{"formula": "wurtzite GaN", "sg": "P63mc", "case": "Ge on Ga's site next to a vacancy of Ga, charge 0, spin 1, about C1 symmetry, nucleus: Ga with 4 N at 1.92 to 1.97 Å, 4.76 Å from the atom with the most spin", "xc": "r²SCAN on HSE06 geometries", "remark": "the isotropic part lacks core polarization; in a test radical the isotropic part was over 25% off the all-electron value", "isotropic hf interaction constant a of ⁶⁹Ga [MHz]": -51.7, "axial hyperfine coupling constant b of ⁶⁹Ga (with A∥ = a + 2b) [MHz]": 0.51}